Calculated properties

r²SCAN+rVV10 run on BaYBSe4 (space group P21/m) finished: energy separation between the two highest valence bands = 0.42 eV